Relaxed structures from a DFT study of these cases:
- a Si dangling bond (backed by three N) with added CH3 near the interface of Si3N4 on the polar faces of GaN
- a Si dangling bond (backed by three N) near the interface of Si3N4 on the polar faces of GaN

They can include metastable forms and reference structures, such as a clean host or a free molecule. Learned potentials proposed many of the starting structures, and made any amorphous part.

A periodic cell (CGa75H23N146Si50, charge +2), relaxed in r2SCAN:
295
Lattice="11.4786 0 0 -0.4415 11.4701 0 -0.2932 -0.2245 23.9293" pbc="T T T"
H 5.34 8.205 0.026
H 7.287 10.247 0.035
N 10.167 1.233 0.444
N 0.041 6.63 0.539
N 9.181 4.407 0.688
N 6.995 1.961 0.799
N 3.841 2.706 0.84
N 0.765 3.571 0.833
N 6.133 4.973 0.796
N 2.184 8.86 0.85
N 10.546 9.635 0.786
N 4.306 11.084 0.781
N 1.691 0.439 0.9
N 8.304 7.36 0.945
N 3.074 5.784 0.966
N 5.289 8.116 1.037
N 7.435 10.401 1.021
Ga 8.738 2.5 1.262
Ga 9.243 10.977 1.33
Ga 6.542 0.264 1.448
Ga 0.388 1.697 1.374
Ga 5.7 3.163 1.432
Ga 10.948 4.877 1.424
Ga 1.77 7.046 1.395
Ga 10.136 7.84 1.357
Ga 0.841 10.166 1.401
Ga 3.403 0.901 1.476
Ga 2.581 4.06 1.481
Ga 7.852 5.561 1.478
Ga 4.797 6.272 1.506
Ga 7.035 8.631 1.635
Ga 3.919 9.359 1.556
N 0.363 1.745 3.341
N 8.801 2.506 3.273
N 10.972 4.834 3.341
N 10.114 7.848 3.317
N 9.229 10.942 3.305
N 6.539 0.195 3.403
N 3.479 0.949 3.416
N 5.659 3.258 3.383
N 2.575 4.005 3.417
N 7.88 5.552 3.395
N 4.821 6.316 3.442
N 1.698 7.094 3.367
N 0.82 10.129 3.366
N 7.022 8.619 3.522
N 3.908 9.375 3.461
Ga 1.686 0.454 4.005
Ga 10.095 1.239 4.002
Ga 7.019 1.993 3.973
Ga 3.908 2.736 4.045
Ga 0.804 3.513 4.01
Ga 9.216 4.267 3.993
Ga 3.024 5.807 4.014
Ga -0.051 6.602 4.029
Ga 8.367 7.331 4.046
Ga 2.123 8.868 4.049
Ga 10.533 9.649 3.987
Ga 7.468 10.44 4.034
Ga 6.117 5.022 4.05
Ga 5.239 8.095 4.093
Ga 4.356 11.166 4.083
N 7.013 1.988 5.939
N 9.221 4.274 5.94
N 10.535 9.649 5.943
N 1.692 0.459 5.969
N 10.1 1.227 5.96
N 3.905 2.745 5.99
N 0.815 3.511 5.96
N 6.122 5.031 5.983
N 3.023 5.805 5.967
N -0.061 6.583 5.971
N 8.353 7.342 5.979
N 5.231 8.098 6.018
N 2.13 8.877 5.989
N 7.461 10.422 5.978
N 4.349 11.166 6.018
Ga 6.567 0.213 6.616
Ga 3.448 0.968 6.635
Ga 0.384 1.733 6.633
Ga 8.769 2.493 6.593
Ga 5.68 3.242 6.605
Ga 2.579 4.024 6.614
Ga 10.984 4.789 6.599
Ga 7.894 5.552 6.579
Ga 4.789 6.3 6.615
Ga 1.714 7.086 6.609
Ga 10.111 7.88 6.613
Ga 7.013 8.627 6.589
Ga 3.898 9.375 6.626
Ga 0.811 10.155 6.635
Ga 9.224 10.915 6.62
N 8.765 2.497 8.544
N 10.997 4.79 8.55
N 7.886 5.565 8.512
N 1.721 7.088 8.548
N 7.003 8.628 8.53
N 6.552 0.196 8.573
N 3.448 0.97 8.588
N 0.394 1.729 8.605
N 5.671 3.236 8.555
N 2.581 4.018 8.571
N 4.792 6.288 8.56
N 10.116 7.906 8.56
N 3.895 9.359 8.563
N 0.822 10.153 8.604
N 9.222 10.912 8.576
Ga 9.21 4.299 9.132
Ga -0.051 6.601 9.143
Ga 8.34 7.355 9.123
Ga 5.24 8.085 9.142
Ga 10.092 1.229 9.2
Ga 7.001 1.979 9.192
Ga 3.902 2.751 9.22
Ga 0.835 3.514 9.246
Ga 6.134 5.018 9.159
Ga 3.017 5.8 9.202
Ga 2.137 8.861 9.225
Ga 7.452 10.397 9.187
Ga 4.322 11.143 9.177
Ga 1.711 0.447 9.292
Ga 10.55 9.682 9.287
N 8.349 7.377 11.039
N 10.07 1.244 11.141
N 9.202 4.339 11.056
N 6.147 4.985 11.113
N -0.057 6.634 11.063
N 5.25 8.046 11.08
N 4.28 11.094 11.114
N 6.999 1.958 11.161
N 3.902 2.756 11.183
N 0.831 3.527 11.249
N 3.01 5.798 11.156
N 2.148 8.831 11.184
N 7.439 10.392 11.154
N 1.726 0.433 11.284
N 10.559 9.743 11.32
Ga 6.486 0.149 11.699
Ga 8.78 2.563 11.697
Ga 10.96 4.868 11.651
Ga 7.878 5.623 11.707
Ga 4.805 6.252 11.694
Ga 10.095 7.899 11.724
Ga 7.004 8.589 11.696
Ga 3.935 9.282 11.741
Ga 5.681 3.219 11.764
Ga 1.676 7.05 11.806
Ga 3.503 0.962 11.859
Ga 0.351 1.712 11.861
Ga 2.606 4.046 11.903
Ga 9.133 11 11.863
Ga 0.927 10.104 11.998
H 0.203 1.53 13.401
N 6.107 -0.037 13.529
H 3.843 1.144 13.456
N 8.939 2.95 13.552
N 10.784 5.199 13.586
N 8.074 5.778 13.632
N 5.009 6.095 13.602
N 9.998 7.815 13.625
N 6.983 8.283 13.59
N 1.409 7.105 13.741
N 4.058 8.672 13.739
N 2.97 4.258 13.815
N 9.029 -0.012 13.926
N 5.585 3.127 13.868
H -0.029 4.529 14
N 1.554 9.793 13.953
H 6.562 3.362 14.087
Si 9.141 4.569 14.081
Si 8.4 7.421 14.144
H 4.264 9.611 14.116
Si 5.497 7.613 14.187
Si -0.225 6.827 14.262
H 0.433 2.663 14.44
Si 4.595 4.633 14.358
Si 5.587 1.302 14.529
Si 2.386 8.329 14.469
H 9.327 10.96 14.474
Si 6.964 11.16 14.599
Si 8.828 1.704 14.701
N 0.535 3.398 15.149
Si 0.881 10.582 15.242
N 7.243 1.358 15.255
Si 2.141 3.921 15.279
N 1.515 0.793 15.486
N 10.66 10.637 15.674
N 9.189 4.328 15.751
N 8.472 7.856 15.849
N 4.647 0.464 15.881
N 10.084 1.829 15.909
N 3.325 2.757 15.867
N 5.7 7.64 15.899
N 6.582 10.168 15.913
N -0.392 6.785 16.012
N 4.726 4.816 16.084
Si 10.594 3.453 16.174
N 2.804 8.039 16.158
Si -0.114 0.798 16.27
Si 3.014 1.158 16.252
H 9.031 5.121 16.358
N 1.945 5.263 16.392
Si 7.044 8.588 16.426
Si 9.801 7.581 16.896
Si 4.377 7.926 16.88
N 1.282 10.021 16.884
Si 5.273 10.868 16.898
Si 4.56 3.334 16.978
H 6.428 2.042 17.053
Si 0.484 5.748 17.149
Si 3.446 5.382 17.181
Si -0.368 10.193 17.294
N 4.24 9.579 17.5
N 11.069 4.202 17.612
Si 2.503 9.164 17.59
N 5.698 2.339 17.708
H 6.808 6.038 17.835
N 2.589 1.335 17.906
N 10.303 8.909 17.94
N -0.137 0.314 17.999
N 9.394 6.432 18.093
N 4.062 6.685 18.061
N 7.115 8.778 18.132
N 6.849 0.114 18.161
N 3.493 3.981 18.176
H 1.977 0.62 18.274
N 0.592 6.742 18.58
H 8.737 2.13 18.661
Si 7.924 5.98 18.793
Si 2.674 2.704 18.929
Si 7.384 10.367 18.868
N 9.644 2.199 19.118
Si 10.058 3.876 19.051
Si 5.91 1.261 19.152
N 8.361 4.423 19.347
N 2.102 8.838 19.316
Si 10.368 0.683 19.417
Si 10.564 6.502 19.376
N 8.986 10.673 19.497
Si 10.107 9.295 19.637
Si 6.52 8.143 19.675
Si 4.292 6.272 19.76
N 4.979 -0.091 19.942
Si 1.604 7.256 19.916
N 1.317 3.01 19.97
N 3.841 2.264 20.084
N 5.432 4.857 20.089
N 10.939 4.965 20.074
N 2.565 5.842 20.218
N 7.495 6.869 20.24
N 4.897 7.953 20.152
N 9.89 7.766 20.322
N 6.656 9.758 20.306
N 6.419 2.452 20.371
Si 7.112 4.029 20.435
N 2.139 0.303 20.488
Si 1.136 4.639 20.603
N -0.03 9.87 20.601
Si 1.717 10.046 20.57
Si 4.908 3.335 20.747
Si 3.774 0.71 20.785
Si 4.786 9.725 20.774
N 10.987 0.925 21.135
Si 1.127 1.575 21.054
H -0.391 10.678 21.126
N 0.698 7.346 21.537
Si 8.687 7.364 21.483
H 0.179 8.225 21.514
N 3.134 9.844 21.658
H 4.233 6.105 21.75
Si 7.256 10.089 21.916
N 8.359 0.277 22.154
N 7.324 4.343 22.18
N 0.791 4.818 22.318
H 5.529 7.178 22.332
N 8.192 8.734 22.33
N 4.517 3.567 22.405
N 9.547 6.017 22.359
N 5.523 10.11 22.392
H 7.561 0.813 22.515
N 4.056 0.896 22.466
Si 9.797 1.254 22.503
N 1.662 2.267 22.547
N 10.107 3.033 22.516
Si -0.162 6.225 22.648
C 4.925 6.307 22.554
Si 8.947 4.397 22.844
Si 3.424 2.363 23.049
Si 0.372 3.341 23.04
Si 5.734 4.7 22.976
Si 4.047 10.79 22.956
H 4.164 6.523 23.298
H 10.183 9.396 23.694
H 1.961 8.64 23.758
H 7.941 7.309 23.867

A periodic cell (CGa75H23N146Si50, charge +2), relaxed in r2SCAN:
295
Lattice="11.4786 0 0 -0.4415 11.4701 0 -0.2932 -0.2245 23.9293" pbc="T T T"
H 5.241 8.224 0.013
H 7.255 10.262 0.029
N 10.159 1.229 0.448
N 0.032 6.63 0.546
N 9.185 4.4 0.688
N 6.988 1.954 0.809
N 3.84 2.708 0.842
N 0.765 3.568 0.841
N 6.132 4.94 0.817
N 2.162 8.863 0.85
N 10.531 9.633 0.788
N 4.295 11.086 0.783
N 1.679 0.441 0.897
N 3.061 5.778 0.921
N 8.3 7.355 0.953
N 5.234 8.117 1.023
N 7.417 10.393 1.016
Ga 8.733 2.496 1.265
Ga 9.226 10.97 1.329
Ga 0.378 1.696 1.379
Ga 10.947 4.874 1.428
Ga 1.767 7.043 1.387
Ga 10.131 7.84 1.371
Ga 0.823 10.169 1.4
Ga 6.53 0.258 1.457
Ga 3.391 0.904 1.472
Ga 5.691 3.149 1.453
Ga 2.579 4.063 1.48
Ga 7.852 5.552 1.483
Ga 4.776 6.265 1.458
Ga 7.002 8.62 1.612
Ga 3.888 9.368 1.566
N 0.353 1.742 3.345
N 8.792 2.503 3.275
N 10.965 4.831 3.344
N 10.107 7.847 3.325
N 9.215 10.939 3.305
N 6.528 0.192 3.409
N 3.468 0.949 3.415
N 5.65 3.249 3.398
N 2.568 4.005 3.415
N 7.874 5.547 3.398
N 4.809 6.311 3.413
N 1.692 7.09 3.361
N 0.808 10.128 3.366
N 7.005 8.612 3.504
N 3.893 9.377 3.468
Ga 1.676 0.452 4.006
Ga 10.085 1.235 4.003
Ga 7.013 1.987 3.981
Ga 3.896 2.734 4.049
Ga 0.798 3.512 4.01
Ga 9.209 4.264 3.996
Ga 6.104 5.023 4.041
Ga 3.019 5.806 4.01
Ga -0.057 6.599 4.03
Ga 8.354 7.331 4.041
Ga 2.109 8.866 4.05
Ga 10.522 9.648 3.989
Ga 7.454 10.43 4.03
Ga 5.224 8.087 4.082
Ga 4.343 11.167 4.086
N 7.006 1.985 5.945
N 9.213 4.272 5.942
N 10.526 9.648 5.944
N 1.684 0.457 5.971
N 10.092 1.224 5.962
N 3.895 2.743 5.993
N 0.807 3.509 5.961
N 6.112 5.031 5.977
N 3.016 5.804 5.964
N -0.068 6.581 5.972
N 8.343 7.342 5.975
N 5.221 8.094 6.01
N 2.119 8.875 5.989
N 7.451 10.417 5.975
N 4.339 11.166 6.021
Ga 6.559 0.209 6.616
Ga 3.439 0.966 6.638
Ga 0.376 1.731 6.634
Ga 8.762 2.492 6.596
Ga 5.671 3.241 6.603
Ga 2.571 4.024 6.614
Ga 10.976 4.787 6.599
Ga 7.884 5.551 6.575
Ga 4.781 6.298 6.613
Ga 1.706 7.084 6.609
Ga 10.102 7.878 6.611
Ga 7.002 8.624 6.586
Ga 3.889 9.371 6.622
Ga 0.801 10.153 6.636
Ga 9.214 10.913 6.619
N 8.758 2.496 8.546
N 7.878 5.564 8.51
N 1.715 7.087 8.548
N 6.995 8.626 8.528
N 6.545 0.194 8.573
N 3.441 0.969 8.59
N 0.387 1.728 8.606
N 5.664 3.236 8.554
N 2.574 4.018 8.571
N 10.991 4.789 8.55
N 4.785 6.287 8.558
N 10.108 7.905 8.558
N 3.888 9.357 8.56
N 0.815 10.153 8.605
N 9.214 10.911 8.576
Ga 9.203 4.299 9.132
Ga -0.058 6.6 9.142
Ga 8.333 7.354 9.122
Ga 5.233 8.083 9.141
Ga 10.085 1.228 9.201
Ga 6.994 1.978 9.191
Ga 3.895 2.751 9.219
Ga 0.828 3.513 9.246
Ga 6.127 5.017 9.158
Ga 3.011 5.8 9.202
Ga 2.13 8.86 9.225
Ga 7.444 10.396 9.187
Ga 4.315 11.142 9.176
Ga 1.703 0.446 9.294
Ga 10.542 9.68 9.286
N 8.343 7.377 11.039
N 10.065 1.244 11.142
N 9.196 4.339 11.056
N 6.141 4.986 11.112
N -0.062 6.634 11.062
N 5.244 8.046 11.08
N 4.274 11.093 11.114
N 6.993 1.959 11.161
N 3.896 2.757 11.183
N 0.825 3.527 11.249
N 3.004 5.799 11.155
N 2.143 8.831 11.183
N 7.433 10.392 11.154
N 1.721 0.433 11.286
N 10.553 9.743 11.32
Ga 6.48 0.15 11.697
Ga 8.774 2.563 11.698
Ga 10.955 4.868 11.651
Ga 7.872 5.623 11.707
Ga 4.799 6.252 11.694
Ga 10.089 7.899 11.724
Ga 6.998 8.589 11.696
Ga 3.93 9.282 11.741
Ga 5.674 3.219 11.764
Ga 1.671 7.05 11.805
Ga 3.498 0.962 11.859
Ga 0.346 1.712 11.862
Ga 2.601 4.047 11.903
Ga 9.127 11 11.863
Ga 0.922 10.104 11.998
H 0.197 1.529 13.402
N 6.102 -0.031 13.528
H 3.842 1.144 13.457
N 8.936 2.951 13.553
N 10.781 5.2 13.586
N 8.071 5.778 13.632
N 5.005 6.095 13.602
N 9.993 7.813 13.625
N 6.978 8.282 13.591
N 1.404 7.108 13.739
N 4.053 8.673 13.74
N 2.964 4.263 13.811
N 9.024 -0.01 13.928
N 5.58 3.13 13.866
H -0.032 4.529 13.999
N 1.551 9.796 13.954
H 6.556 3.365 14.086
Si 9.139 4.57 14.082
Si 8.395 7.42 14.144
H 4.26 9.612 14.117
Si 5.492 7.613 14.188
Si -0.227 6.828 14.262
H 0.429 2.66 14.442
Si 4.587 4.634 14.358
Si 5.578 1.307 14.527
Si 2.381 8.33 14.468
H 9.321 10.96 14.475
Si 6.958 11.164 14.598
Si 8.824 1.706 14.702
N 0.532 3.397 15.148
Si 0.878 10.583 15.245
N 7.236 1.36 15.254
Si 2.141 3.917 15.275
N 1.51 0.793 15.492
N 10.656 10.637 15.676
N 9.19 4.33 15.752
N 8.469 7.857 15.849
N 4.643 0.463 15.883
N 10.079 1.831 15.912
N 3.325 2.752 15.858
N 5.694 7.639 15.9
N 6.576 10.168 15.907
N -0.391 6.788 16.013
N 4.719 4.816 16.086
Si 10.594 3.454 16.174
N 2.799 8.036 16.159
Si -0.118 0.798 16.273
Si 3.008 1.161 16.258
H 9.032 5.123 16.36
N 1.943 5.262 16.389
Si 7.039 8.589 16.422
Si 9.801 7.583 16.895
Si 4.372 7.923 16.883
N 1.279 10.02 16.886
Si 5.271 10.868 16.895
H 6.414 2.044 17.05
Si 4.541 3.334 16.977
Si 0.485 5.751 17.15
Si 3.442 5.384 17.182
Si -0.371 10.194 17.296
N 4.233 9.579 17.497
N 11.072 4.203 17.613
Si 2.498 9.161 17.596
N 5.678 2.331 17.704
H 6.814 6.036 17.825
N 2.589 1.34 17.913
N 10.301 8.909 17.941
N -0.139 0.314 18
N 9.4 6.43 18.089
N 4.05 6.688 18.067
N 7.105 8.784 18.127
N 6.849 0.115 18.156
N 3.481 3.987 18.179
H 1.986 0.619 18.287
H 8.754 2.129 18.644
N 0.604 6.739 18.587
Si 7.927 5.978 18.786
Si 2.665 2.711 18.934
Si 7.382 10.369 18.868
Si 5.906 1.253 19.143
N 9.647 2.198 19.125
Si 10.066 3.876 19.054
N 8.364 4.419 19.339
N 2.102 8.841 19.325
Si 10.37 0.681 19.422
Si 10.569 6.504 19.372
N 8.985 10.673 19.498
Si 10.11 9.296 19.639
Si 6.514 8.147 19.667
Si 4.273 6.27 19.771
N 4.974 -0.083 19.94
Si 1.606 7.261 19.935
N 1.303 3.015 19.973
N 3.82 2.286 20.106
N 5.425 4.871 20.095
N 10.941 4.97 20.076
N 7.508 6.882 20.221
N 4.889 7.953 20.158
N 6.4 2.452 20.349
N 2.573 5.855 20.261
N 9.903 7.766 20.319
N 6.651 9.76 20.305
Si 7.131 4.003 20.434
N 2.143 0.309 20.499
Si 1.136 4.645 20.616
N -0.028 9.877 20.599
Si 1.719 10.053 20.577
Si 4.898 3.361 20.744
Si 3.777 0.726 20.79
Si 4.786 9.725 20.782
N 10.991 0.923 21.139
Si 1.13 1.581 21.06
H -0.391 10.683 21.126
Si 8.698 7.372 21.475
H 0.172 8.229 21.523
H 5.882 6.565 21.567
N 0.697 7.355 21.552
N 3.137 9.853 21.666
Si 7.264 10.093 21.911
N 8.361 0.283 22.15
N 7.375 4.245 22.175
N 0.786 4.822 22.327
N 8.218 8.75 22.317
N 4.531 3.605 22.411
N 9.545 6.016 22.359
N 5.529 10.12 22.394
H 7.563 0.818 22.514
N 4.076 0.913 22.468
Si 9.803 1.251 22.507
N 1.678 2.279 22.548
N 10.135 3.026 22.522
C 5.521 6.402 22.557
H 4.472 6.698 22.613
Si -0.165 6.23 22.656
Si 8.974 4.378 22.841
Si 0.384 3.342 23.049
Si 5.807 4.66 22.997
Si 4.052 10.801 22.959
Si 3.44 2.382 23.05
H 6.141 7.05 23.163
H 10.159 9.387 23.697
H 1.947 8.646 23.759
H 7.975 7.29 23.873

A periodic cell (CGa75H23N146Si50), relaxed in r2SCAN:
295
Lattice="11.4786 0 0 -0.4415 11.4701 0 -0.2932 -0.2245 23.9293" pbc="T T T"
H 5.238 8.219 0.019
H 7.258 10.266 0.03
N 10.158 1.231 0.45
N 0.033 6.63 0.548
N 9.186 4.402 0.689
N 1.681 0.431 0.848
N 6.99 1.955 0.81
N 3.839 2.708 0.843
N 0.768 3.568 0.84
N 6.133 4.941 0.819
N 10.531 9.633 0.795
N 4.297 11.086 0.783
N 3.065 5.781 0.88
N 2.16 8.862 0.856
N 8.303 7.357 0.956
N 5.234 8.117 1.03
N 7.418 10.395 1.018
Ga 8.735 2.496 1.258
Ga 9.228 10.973 1.325
Ga 0.401 1.681 1.364
Ga 5.688 3.148 1.445
Ga 10.952 4.873 1.422
Ga 1.785 7.03 1.376
Ga 10.138 7.838 1.368
Ga 0.83 10.185 1.399
Ga 6.526 0.261 1.451
Ga 3.368 0.901 1.458
Ga 2.588 4.085 1.469
Ga 7.85 5.552 1.48
Ga 4.756 6.259 1.455
Ga 7.001 8.62 1.608
Ga 3.885 9.369 1.563
N 0.353 1.743 3.342
N 8.793 2.504 3.277
N 10.966 4.832 3.344
N 10.106 7.847 3.327
N 9.215 10.94 3.306
N 6.528 0.192 3.409
N 3.469 0.949 3.412
N 5.65 3.251 3.397
N 2.569 4.003 3.414
N 7.875 5.549 3.399
N 4.813 6.313 3.418
N 1.691 7.091 3.364
N 0.806 10.125 3.373
N 7.006 8.614 3.504
N 3.892 9.377 3.469
Ga 1.677 0.452 3.996
Ga 10.089 1.238 3.998
Ga 7.012 1.989 3.973
Ga 3.893 2.733 4.042
Ga 0.801 3.51 4.003
Ga 9.211 4.265 3.992
Ga 6.102 5.024 4.038
Ga 3.019 5.806 3.999
Ga -0.053 6.6 4.027
Ga 8.354 7.332 4.038
Ga 2.106 8.864 4.047
Ga 10.524 9.649 3.988
Ga 7.454 10.432 4.026
Ga 5.223 8.086 4.079
Ga 4.339 11.169 4.081
N 7.005 1.986 5.942
N 9.213 4.274 5.942
N 10.523 9.649 5.946
N 1.683 0.459 5.968
N 10.09 1.224 5.962
N 3.896 2.744 5.99
N 0.805 3.511 5.959
N 6.113 5.031 5.977
N 3.016 5.806 5.961
N -0.07 6.582 5.972
N 8.342 7.343 5.975
N 5.222 8.097 6.01
N 2.119 8.876 5.99
N 7.45 10.418 5.975
N 4.339 11.166 6.02
Ga 6.556 0.211 6.615
Ga 3.438 0.969 6.635
Ga 0.375 1.733 6.63
Ga 8.761 2.493 6.594
Ga 5.669 3.242 6.601
Ga 2.571 4.024 6.61
Ga 10.976 4.788 6.598
Ga 7.882 5.551 6.575
Ga 4.78 6.299 6.609
Ga 1.706 7.085 6.606
Ga 10.101 7.879 6.612
Ga 7.001 8.626 6.587
Ga 3.888 9.374 6.622
Ga 0.801 10.155 6.633
Ga 9.212 10.914 6.62
N 8.755 2.498 8.545
N 10.988 4.791 8.549
N 7.877 5.566 8.509
N 1.712 7.09 8.544
N 6.993 8.629 8.529
N 6.543 0.197 8.573
N 3.439 0.969 8.586
N 0.384 1.73 8.603
N 5.662 3.237 8.55
N 2.571 4.02 8.566
N 4.784 6.289 8.554
N 10.106 7.907 8.559
N 3.886 9.359 8.559
N 0.811 10.153 8.602
N 9.211 10.912 8.578
Ga 9.201 4.302 9.134
Ga -0.059 6.602 9.144
Ga 8.331 7.356 9.126
Ga 5.229 8.084 9.144
Ga 10.082 1.23 9.202
Ga 6.99 1.982 9.195
Ga 3.893 2.752 9.222
Ga 0.828 3.515 9.248
Ga 6.124 5.018 9.161
Ga 3.009 5.802 9.203
Ga 2.128 8.862 9.228
Ga 7.44 10.399 9.194
Ga 4.312 11.144 9.181
Ga 1.701 0.446 9.293
Ga 10.541 9.683 9.292
N 8.341 7.379 11.039
N 10.059 1.245 11.14
N 9.194 4.342 11.056
N 6.137 4.987 11.111
N 3 5.803 11.146
N -0.064 6.636 11.061
N 5.241 8.049 11.078
N 4.27 11.096 11.115
N 6.99 1.964 11.16
N 3.892 2.759 11.175
N 0.821 3.528 11.243
N 2.14 8.835 11.182
N 7.426 10.396 11.16
N 1.714 0.432 11.274
N 10.55 9.746 11.321
Ga 6.471 0.158 11.711
Ga 8.77 2.567 11.701
Ga 10.956 4.869 11.657
Ga 7.866 5.625 11.717
Ga 4.792 6.253 11.703
Ga 10.088 7.9 11.731
Ga 6.994 8.589 11.702
Ga 5.664 3.221 11.776
Ga 1.671 7.052 11.815
Ga 3.927 9.285 11.751
Ga 3.487 0.967 11.867
Ga 0.345 1.713 11.858
Ga 2.597 4.053 11.92
Ga 9.122 11.003 11.873
Ga 0.924 10.106 12.012
H 3.775 1.128 13.45
H 0.196 1.514 13.394
N 6.093 -0.007 13.539
N 8.944 2.952 13.552
N 10.788 5.202 13.587
N 8.076 5.776 13.633
N 5.004 6.1 13.598
N 9.993 7.821 13.626
N 6.979 8.28 13.589
N 1.396 7.127 13.735
N 4.054 8.681 13.739
N 2.943 4.269 13.791
N 9.019 -0.006 13.93
N 5.572 3.134 13.859
H -0.021 4.535 14.005
N 1.56 9.816 13.954
H 6.543 3.382 14.087
Si 9.145 4.574 14.082
Si 8.398 7.418 14.144
H 4.26 9.617 14.123
Si 5.491 7.607 14.188
Si 4.549 4.644 14.347
Si -0.222 6.838 14.261
H 0.428 2.649 14.443
Si 2.377 8.337 14.472
H 9.314 10.965 14.482
Si 5.58 1.325 14.562
Si 6.95 11.177 14.607
Si 8.825 1.714 14.71
N 0.538 3.388 15.142
Si 0.885 10.595 15.247
N 7.242 1.374 15.268
Si 2.162 3.892 15.253
N 1.51 0.802 15.5
N 9.197 4.327 15.749
N 10.66 10.64 15.676
N 3.355 2.728 15.839
N 8.467 7.858 15.848
N 4.645 0.452 15.895
N 10.084 1.831 15.913
N 5.692 7.645 15.898
N 6.579 10.173 15.909
N -0.393 6.788 16.01
N 4.701 4.82 16.076
Si 10.605 3.454 16.171
N 2.793 8.04 16.156
Si -0.112 0.801 16.279
Si 3.011 1.167 16.274
H 9.042 5.117 16.361
N 1.938 5.247 16.373
Si 7.037 8.593 16.422
Si 9.8 7.583 16.893
Si 4.365 7.925 16.879
N 1.283 10.026 16.888
Si 5.265 10.86 16.905
Si 4.526 3.332 16.972
H 6.41 2.056 17.053
Si 0.494 5.747 17.143
Si 3.43 5.379 17.174
Si -0.368 10.195 17.296
N 4.242 9.572 17.51
N 11.072 4.202 17.609
Si 2.505 9.163 17.592
N 5.683 2.353 17.711
H 6.811 6.04 17.823
N 2.59 1.341 17.925
N 10.302 8.911 17.938
N -0.145 0.313 18.001
N 9.395 6.427 18.081
N 4.042 6.686 18.062
N 7.107 8.786 18.127
N 6.853 0.12 18.158
N 3.475 3.994 18.182
H 2.051 0.597 18.341
H 8.751 2.129 18.645
N 0.604 6.739 18.58
Si 7.923 5.981 18.785
Si 2.664 2.722 18.932
Si 7.382 10.371 18.868
Si 10.064 3.879 19.05
Si 5.911 1.266 19.138
N 9.645 2.2 19.125
N 8.356 4.419 19.334
N 2.099 8.845 19.325
Si 10.369 0.681 19.422
Si 10.566 6.504 19.364
N 8.985 10.672 19.502
Si 10.113 9.292 19.641
Si 6.509 8.145 19.666
Si 4.267 6.265 19.764
N 4.972 -0.072 19.939
Si 1.602 7.263 19.934
N 1.291 3.019 19.964
N 3.804 2.298 20.123
N 5.423 4.874 20.105
N 10.927 4.972 20.074
N 7.501 6.88 20.22
N 4.885 7.952 20.158
N 2.568 5.858 20.261
N 9.906 7.764 20.311
N 6.647 9.76 20.303
N 6.398 2.452 20.36
Si 7.122 4.008 20.432
N 2.143 0.311 20.509
Si 1.122 4.647 20.61
N -0.028 9.883 20.597
Si 1.718 10.055 20.579
Si 4.897 3.363 20.747
Si 3.777 0.735 20.793
Si 4.782 9.729 20.777
N 10.991 0.93 21.139
Si 1.133 1.591 21.058
H -0.387 10.694 21.116
Si 8.7 7.375 21.461
H 0.168 8.227 21.522
H 5.89 6.573 21.572
N 0.707 7.362 21.561
N 3.139 9.854 21.667
Si 7.262 10.091 21.908
N 8.364 0.282 22.149
N 7.376 4.251 22.177
N 0.777 4.827 22.322
N 8.219 8.751 22.313
N 4.535 3.609 22.417
N 9.542 6.023 22.363
N 5.529 10.124 22.393
H 7.563 0.822 22.5
N 4.078 0.917 22.472
Si 9.806 1.254 22.504
N 1.683 2.295 22.54
N 10.133 3.028 22.526
C 5.528 6.409 22.561
H 4.479 6.705 22.617
Si -0.163 6.235 22.65
Si 8.975 4.384 22.837
Si 3.438 2.388 23.049
Si 0.39 3.348 23.047
Si 5.807 4.664 22.996
Si 4.05 10.803 22.956
H 6.148 7.053 23.17
H 10.166 9.389 23.702
H 1.944 8.648 23.765
H 7.983 7.289 23.874
